r2SCAN+rVV10 gives FeCo5Al6 (Cmmm) a volume of 11.2 Å³ per atom.
r2SCAN predicts that Sc4IrCu2In (No. 166) has a volume of 18.3 Å³ per atom.
r2SCAN gives WTaAs3 (No. 12) a volume of 18.3 Å³ per atom.
r2SCAN+rVV10 gives MnPt3O8 (No. 166) (remark: not the ground state) a volume of 11.5 Å³ per atom.